Crystal	Symmetry	System	Functional	Remark	Result
hexagonal intermetallic ZrAuGa	P6̄m2, No. 187	r2SCAN lattice parameters and atomic positions	LAK	-	G/A (ballistic) across (0001) 0.176 ×10¹⁵ S/m²; G/A (ballistic) across (101̄0) 0.161 ×10¹⁵ S/m²; G/A (ballistic) across (112̄0) 0.163 ×10¹⁵ S/m²; G/A (ballistic) across (101̄1) 0.173 ×10¹⁵ S/m²
3C-SiC	F-43m	interstitial N, in its lowest form at each charge	DD-r2SCAN	not checked against measurements	P_min (q = 0), lowest principal value of the elastic dipole tensor P_ij (P > 0 for expansion) 9.1 eV; P_2 (q = 0), elastic dipole tensor eigenvalue with P_1 ≤ P_2 ≤ P_3 (positive for expansion) 12.5 eV; maximum eigenvalue of the elastic dipole tensor P_ij for q = 0 (positive = expansive) 28.8 eV
anatase cell of 8 TiO₂ units with indium replacing 2 of the titanium atoms and 2 H in the interstices	-	lowest-energy config. found, stress σ = 0, s.g. P1	DD-PBE0 on r2SCAN+rVV10 geometries	not checked against measurements	computed band-gap energy 3.74 eV
clean W(110)	-	reaction CoCp2 → C10H9Co* + H* (by C-H scission; CoCp2 = bis(cyclopentadienyl)cobalt), supercell area 1.13 nm², p_gas = 10 Pa	transition-state theory on optB88-vdW//r2SCAN+rVV10	r2SCAN+rVV10 missed its lab check on sticking probabilities; the adsorbed molecule has a nearly broken bond	Arrhenius activation energy at 250 °C, relative to the adsorbed state 0.48 eV; decadic logarithm of the rate coefficient in s⁻¹ for reaction out of the adsorbed state at 250 °C 8.8
polar orthorhombic (Pca21) ZrO₂ with Sc on 6.25% of the cation sites and compensating vacancies on 1.56% of the O sites	-	coherent with the (001) plane of the polar phase at +2% biaxial strain, in its own most stable orientation, one SQS supercell (Zr₃₀Sc₂O₆₃)	HSE06 on r2SCAN+rVV10 geometries	not checked against measurements	offset of the highest occupied level from that of the polar Pca2_1 film, aligned at the anions -0.01 eV; E_CBM − E_CBM(polar Pca21 film), aligned at the anions 0.04 eV
amorphous HfO₂ with 6.7 OH/nm²	-	tetrakis(dimethylamido)hafnium adsorbed on a full inhibitor layer of pivalic acid (bound by tBuCOOH + OH* → C5H9O2* + H2O; 3.3 per nm²), surface cell area 1.19 nm²	transition-state theory on optB88-vdW//r2SCAN+rVV10	not checked against measurements; one patch of a glass that a learned potential made; with estimated vibrations	log10 of the molecular desorption rate constant in s⁻¹ at 150 °C 10.1; log10 of the molecular desorption rate constant in s⁻¹ at 250 °C 11.8; log10 of the molecular desorption rate constant in s⁻¹ at 350 °C 13.0
SiF₃CH₃(ads) → SiF₂CH₃(ads) + F(ads) on NiSi(111) with mixed Ni/Si termination	-	-	optB88-vdW//rev-vdW-DF2	the same calculation in rev-vdW-DF2 missed its lab check	forward activation barrier from the adsorbed reactant 0.89 eV; apparent activation energy relative to the gas-phase reactant 0.49 eV
an isolated pair of neutral Cl and Mo atoms	-	lowest electronic state found, the interaction energy over the bare nuclei's repulsion	scalar-relativistic r2SCAN	not checked against measurements	Coulomb screening factor for atoms 2 Å apart -0.000580
amorphous SiO₂ with 4.1 OH/nm²	-	band of the scissor of SiH2 bonded to two O (one mode per cell) at the reacting site after the step O-H* + O-SiH3* → (O)2SiH2* + H2 (earlier: SiH3(NiPr2) binds at O-H and loses NiPr2 as HNiPr2), 1.5 nm² surface cell	GGA-PBEsol	not checked against measurements; one small patch, and a learned potential made the glass; the product may have lower forms	I_IR per cell (E ⊥ surface) 100 km/mol
monoclinic ordered Hf₀.₅Zr₀.₅O₂	Pc, No. 7	point defect C_O, ferroelectric orthorhombic phase with alternating (001) planes of Hf and Zr, q = +3, S = 1/2, at the O site neighboring 2 Hf and 2 Zr at 2.19 Å on average, near-C1 symmetry	DD-PBE0 on HSE06 geometries	-	summed spin population Σρ(C) 0.56 electrons; summed spin population Σρ(Hf) 0.09 electrons; summed spin population Σρ(O) 0.26 electrons; summed spin population Σρ(Zr) 0.09 electrons
gas-phase reaction Al(EtCp)(CH3)2 → Al(CH3)3 + cyclo[C(CH2)CHCHCHCH]	-	-	ωB97M-V//PBE0-D3(BJ) in PySCF	this method missed its lab check on main-group barriers; a bond opens before this saddle, over an unknown barrier	activation enthalpy at 298 K (one step) 202.0 kJ mol⁻¹
filled beta-Mn-type Mo₃Pd₂N	-	r2SCAN lattice parameters and atomic positions	HSE06 + Boltzmann transport with a constant mean free path	not checked against measurements	relative resistivity change in a transverse magnetic field (orbital effect, averaged over three axes, B times mean free path of 100 T nm) 3.7 %; relative resistivity change in a transverse magnetic field (orbital effect, averaged over three axes, B times mean free path of 1000 T nm) 100 %; orbital Δρ/ρ (B ∥ I, three-axis average, Bℓ = 100 T nm) 2.4 %; orbital Δρ/ρ (B ∥ I, three-axis average, Bℓ = 1000 T nm) 30 %